{"compound": "gaseous AsClBr⁻", "system": "singlet, anion of: bromochloroarsenic", "method": "ωB97X-D3(BJ)", "remark": "a ground state's spin is unsure", "Hirshfeld charge on the As atom [e]": -0.32, "Hirshfeld charge on the Cl atom [e]": -0.34, "Hirshfeld charge on the Br atom [e]": -0.35}
{"compound": "β-Si3N4(0001) with surface densities of 6.0 nm⁻² for NH2 and 6.0 nm⁻² for NH", "system": "band of the symmetric N-H stretch of weakly hydrogen-bonded NH2 bonded to Si (2 modes per cell) at the reacting site after the step N-H* + Hf(MeCp)2Me(OMe) → N-Hf(MeCp)2(OMe)* + CH4, 1.5 nm² cell", "method": "r2SCAN+rVV10", "remark": "the product may have lower forms", "mean length of the stretching bonds [Å]": 1.013, "Cartesian force constant between the bond's two atoms (along the bond) [eV/Å²]": 41.3, "hydrogen-bond length from H to N or O [Å]": 2.33}
{"compound": "isolated Ge⁰–Ge⁰ atom pair", "system": "lowest electronic state found", "method": "scalar-relativistic r2SCAN", "highest occupied orbital energy (1.2 Å apart) [eV]": -7.14, "highest occupied orbital energy (1.3 Å apart) [eV]": -6.85, "highest occupied orbital energy (1.4 Å apart) [eV]": -6.59, "highest occupied orbital energy (1.5 Å apart) [eV]": -6.34, "highest occupied orbital energy (1.6 Å apart) [eV]": -6.12, "highest occupied orbital energy (1.8 Å apart) [eV]": -5.67}
{"compound": "gas-phase dissociative ionization e⁻ + Ta(NtBu)H2 → TaH2⁺ + NtBu + 2 e⁻", "method": "CCSD(T)//ωB97X-D3(BJ)", "remark": "not checked against measurements", "thermochemical threshold energy at 0 K [eV]": 13.95}
{"compound": "InGaZnO4 in the amorphous phase", "system": "Zn atom (neighbours O at 1.93, 1.99, 2.05 and 2.08 Å; H at 1.74 Å; nearest metal Zn at 3.09 Å; 1.74 Å from the defect) at an O vacancy holding two H (charge +1; as two H on metals; the missing O was bonded to 2 In, 1 Ga and 1 Zn; nearest metals In at 2.1 Å, Zn at 2.2 Å, Ga at 2.3 Å, In at 2.7 Å and Zn at 3.1 Å)", "method": "LAK on r2SCAN geometries", "remark": "a learned potential made the glass; the structure isn't a minimum in HSE06; the isotropic part lacks core polarization; this form is never the stable one in HSE06", "isotropic ⁶⁷Zn hyperfine coupling [MHz]": -53.4, "principal ⁶⁷Zn hyperfine value (smallest in size) [MHz]": -32.3, "principal ⁶⁷Zn hyperfine value (middle in size) [MHz]": -57.3, "principal ⁶⁷Zn hyperfine value (largest in size) [MHz]": -70.6}
{"compound": "zincblende Zn0.67Mg0.33O with 2.08% Ge and 2.08% charge-compensating vacancies on the cation sublattice", "system": "stress-free, one quasi-random Zn30Mg16GeO48 cell", "method": "HSE06 on r2SCAN+rVV10 geometries", "remark": "not checked against measurements", "energy relative to the wurtzite phase [meV per formula unit]": 37.2}
{"compound": "NbBe2", "space_group": "Fd-3m", "system": "r2SCAN structure", "method": "HSE06 + Boltzmann transport with a constant mean free path", "remark": "the same calculation in r2SCAN missed its lab check", "ordinary weak-field Hall coefficient at 295 K (negative if electron-like) [×10⁻¹⁰ m³/C]": 2.38}
{"compound": "zinc blende gallium monophosphide", "system": "F-for-P substitution", "method": "r²SCAN", "Bader charge of the F atom (defect charge +2) [e]": -0.80, "Bader charge of the F atom (defect charge 0) [e]": -0.83}